Computed values

Q: What does SevenNet-0 (machine-learned potential) give for trigonal HfCrAs2 [P-3m1]?
A: The average volume per atom is 18.6 Å³/atom.

Q: What does SCAN give for monoclinic TiNbSiGe3 [C2]?
A: The mean density of states in a window of roughly ±0.2 eV centred on E_F is 0.321 states/eV per atom.